Computed values

| crystal | space group | system | theory | E_vac − EF [eV] |
|---|---|---|---|---|
| SrMg | Pm-3m | (100) slab, outermost layer Mg, subsurface Sr | r2SCAN | 3.4 |
| Ta4C3N | Pm-3m | (100) slab, outermost layer Ta2CN, subsurface Ta2C2 | r2SCAN | 3.5 |
| C15 LuRh2 | Fd-3m | (311) surface, ending in half a plane of Rh over Lu | r2SCAN | 4.0 |
| HfIr3 | Pm-3m | (110) surface, ending in half a plane of Ir over HfIr | r2SCAN | 4.5 |
| Nd3CuSnS7 | P63 | (0001) slab, outermost layer a half layer of S, subsurface Cu | r2SCAN | 5.3 |
| Ce4Tm11S22 | C2/m | (20-1) slab, outermost layer S, subsurface CeS (out of CeS3) and Tm | r2SCAN | 3.4 |
| Sr2PtGa3 | P-6m2 | (0001) slab, outermost layer 2 Ga, subsurface Sr | r2SCAN | 4.7 |
| Y2Rh3Pt | R-3m | (01-12) slab, outermost layer a half layer of Rh, subsurface Y | r2SCAN | 3.7 |
| ZrMn6Ge6 | P6/mmm | (10-10) slab, outermost layer ZrMn2Ge2, subsurface 2 Ge | r2SCAN | 4.2 |
| La4Se3S | Cmmm | (010) slab, outermost layer La, subsurface 2 Se | r2SCAN+rVV10 | 2.4 |
| CaIr3Si7 | R-3c | (0001) slab, outermost layer a half layer of Ca, subsurface 3 Si | r2SCAN | 4.1 |
| cubic Laves phase NaAu2 | - | (100) slab, outermost layer a half layer of Na, subsurface 2 Au | r2SCAN | 3.6 |